Calculated properties

- Si3Ge5 (Cm): LAK volume 22.6 Å3/atom